Computed values

Compound  Space group  System  Functional  Remark  Substitution energy [eV]
InBi  P4/nmm, #129  tellurium on the indium site, sublattice concentration 1/16  PET-OMat-S (machine-learned potential)  doubtful: it relaxed to a cell whose proportions differ from the given one's by over 8%  0.2